DFT results

The reaction AsH3(g) + H* → AsH2* + H2(g) (exchange with a surface group; the two bonds swap partners) at a surface Si atom on (111)-oriented Si surface capped with H atoms (1.15 nm² cell) was studied in r2SCAN+rVV10, where its As-Si distance at the transition state (a bond that the reaction forms) equals 2.87 Å, its H-H distance at the transition state (a bond that the reaction forms) equals 0.95 Å, its As-H distance at the transition state (a bond that the reaction breaks) equals 1.82 Å, its Si-H distance at the transition state (a bond that the reaction breaks) equals 1.82 Å and its lower bound on the transition state's imaginary frequency equals 888 cm-1.